Computed values

## Hf₃Zr₃CN₃ (Cm), neutral point defect V_{N} (site 1 of 3), pure-element reservoirs, 30-atom supercell
DFT (PBEsol) results
formation energy: 3.71 eV

## Pd₃Ge₄ (R3̄m), point defect Zn_{Pd} (next to 7 Ge and 1 Pd), on 1 of 12 sublattice sites
BEEF-vdW results
density of states within about 0.4 eV of the Fermi level: 0.398 states/eV per atom

## NbAu₂ (P6/mmm), point defect Zn_{Au}, on 1 of 18 sublattice sites
r2SCAN+SOC results
remark: doubtful: it includes the strain energy of another functional's geometry
substitution energy: 0.00 eV

## Hf₅C₄N (I4/m), (110) slab, 10.3 Å thick film
DFT (PBEsol) results
density of states within about 0.2 eV of the Fermi level: 0.161 states/eV per atom

## SrAu₂AgAl₂, slab cut parallel to the (112̄0) plane, about 9 Å thick, with lithium in place of the outermost silver
hybrid DFT (HSE06) results
remark: doubtful
density of states within about 0.2 eV of the Fermi level: 0.389 states/eV per atom

## BaSrSbI (R3m), point defect Ge_{Sb}, on 1 of 7 sublattice sites
mTASK results
net spin moment of the cell: 1 μB
largest spin moment on one atom: 0.343 μB

## Ca₄LaY₃Te₇S (P1), closely spaced dopants
hybrid DFT (HSE06) results
density of states within about 0.4 eV of the Fermi level: 0.348 states/eV per atom

## V3Cr2Ru (P4/mmm), (110) surface, 6.2 Å film
DFT (r2SCAN) results
work function: 4.85 eV

## MgY₂ZrO₆ (P2₁/c), neutral point defect V_{Mg}, pure-element reservoirs, 40-atom supercell
MACE-MPA-0 (machine-learned potential) results
formation energy: 7.87 eV

## Sc5SbSe5 (C2/m), (100) surface, 17.3 Å film
DFT-LDA results
work function: 4.03 eV

## BaLa2Pt (R-3m), (11-20) surface, 8.4 Å film
HISS results
calculated band gap: 0.00 eV

## Mo3S2SeTe3 (Cm)
rVV10 results
lowest optical phonon at the zone centre (negative if imaginary): 77.07 cm⁻¹

## Nb₄Al₂CN (P3̄m1)
DFT (r2SCAN) results
lattice constant a: 3.042 Å
lattice constant c: 14.20 Å

## Ta₄Pd (Fmmm)
PET-OMat-S (machine-learned potential) results
remark: without LO-TO splitting
highest zone-center phonon: 171 cm-1

## MgP₂ (Cmce), point defect Te_{P} (4-fold site), on 1 of 24 sublattice sites
DFT (r2SCAN) results
remark: doubtful
substitution energy: 1.57 eV

## Ca4IrPt (C2/c), (001) surface, 10.5 Å film
DFT (PBEsol) results
surface energy: 0.87 J/m2